Formula; Symmetry; System; Method; Density of states N(E) averaged over approximately EF ± 0.2 eV [states/eV per atom]
WSiC₂; P6₃mc, #186; at the lattice parameters of TiSiC₂; PBEsol; 0.313